Simulation summary

| compound | system | method | remark | result |
|---|---|---|---|---|
| the reaction Ta(cyclo[CCHCHCHCH])(Cp)* → Ta(Cp)* + cyclo[CCHCHCHCH]* on N-terminated ε-TaN(10-11) | - | rev-vdW-DF2 | a much lower path may exist | breaking Ta-C bond distance at the TS 2.79 Å; rigid-slab imaginary frequency at the first-order saddle point, given as a positive number 77 1/cm; total net Bader charge of the adsorbed species in the TS geometry -0.23 e; zero-point energy correction to the forward activation energy -0.02 eV |
| aminated m-HfO2(001) with 3.8 bridging NH2/nm² and 3.8 bridging OH/nm² | F atom (in C4F5; bonded to C; F-C 1.36 Å) of reacted hexafluorobutadiene (split into C4F5 (on O) and F (on Hf)), surface coverage 0.95 nm⁻² | HSE06 ΔSCF on r2SCAN+rVV10 geometries | not checked against measurements; the surface is metastable, as it has a lower form; other products may be lower; less sure, as electrons probably drifted into a level that the hole pulls down | F 1s binding energy shift with respect to the F–C (1.35 Å) F of the free C4F6 molecule -2.03 eV |
| amorphous InGaZnO4 with a surface OH density of 6.9 nm⁻² | band of the O-H stretch of weakly hydrogen-bonded OH bonded to two Zn (one mode per cell) at the reacting site before the step O-HfCl3* + H2O → O-HfCl2(OH)* + HCl (earlier: HfCl4 binds at O-H and loses Cl as HCl), simulation cell of 1.2 nm² | rev-vdW-DF2 | one small patch, and a learned potential made the glass; other bonds also changed, which the equation doesn't show | mean bond length ⟨r⟩ of the stretching bonds 0.978 Å |
| amorphous In-Ga oxide (In:Ga = 2:1) | O atom (bonded to 2 In and 1 Ga; to 3 In and 1 Ga without the defect; 2.61 Å from the defect) at interstitial H (charge -1; as a hydroxyl; nearest metals Ga at 2.4 Å, In at 2.5 Å, In at 2.7 Å, In at 2.7 Å and In at 2.8 Å) | r²SCAN | such values missed their lab check; a learned potential made the glass; metals trap two of the electrons, and in HSE06 such forms are almost never as stable as charge +1 | C_Q(¹⁷O) -3.34 MHz; EFG asymmetry parameter η 0.40 |
| gaseous TiClBr | name: bromochlorotitanium | binary-encounter-Bethe (BEB) theory on G0W0 levels//ωB97X-D3(BJ) | not checked against measurements | maximum total ionisation cross section by electron impact 11.8 Å²; position of the maximum in the electron ionisation cross-section 64 eV |
| MgCp2 adsorbed on bare Cu2O(111) | coverage 0.81 per nm², intact | HSE06-D3//r2SCAN+rVV10 | not checked against measurements; partly dissociated, with a bond stretched by over 18%; a bond of the surface opens | adsorbate binding energy E_b (more negative = stronger binding) -2.69 eV |
| Ir interstitial in a-TiSi2O6 | net charge 0, mean of per-cell minimum-energy sites | r2SCAN+rVV10 on r2SCAN geometries | not checked against measurements; a learned potential made the glass; the glass settled further in some cells | solution energy with bulk iridium as the reference state 3.45 eV; incorporation energy relative to an isolated Ir atom -4.13 eV |
| reaction Ru(CO)5* + O* → Ru(CO)4* + CO2* on Ru(0001) precovered with 10.1 O per nm² | A = 1.59 nm² | optB88-vdW//rev-vdW-DF2 | the same calculation in rev-vdW-DF2 missed its lab check on clean surfaces' barriers; an adsorbed state may be short-lived; the path may rise further; only an estimate, as no saddle converged | transition-state energy relative to the separately adsorbed reactants 1.88 eV |